Computed values

## Pt2AgZn2 (P4/mbm), (101) surface, 10.5 Å film
r2SCAN+SOC results
work function: 4.50 eV

## (001) Al3Ag4 surface (No. 139), 13.9-Å-thick slab
TM results
work function: 4.66 eV